First-principles data

At the evGW0@r2SCAN level, monoclinic Mg2SnCdSe4 [#12] shows a calculated smallest direct gap of 2.359 eV.
At the GW (G0W0 from r2SCAN) level, rhombohedral Al7P4As3 [#160] shows a calculated band gap of 2.04 eV.
At the PBEsol+DMFT level, Nb3WMo4 [P4/mmm] shows a largest lasting moment of a d shell in the paramagnet of 0.074 μB, a largest instantaneous moment of a d shell of 1.750 μB and a mass enhancement of the quasiparticles of 1.083.
At the TM level, hexagonal LiO (initial space group P63/mmc) shows a formation energy of -1.53 eV per atom. When it is measured, the formation enthalpy is -634.3 kJ/mol for Li2O2 (298 K).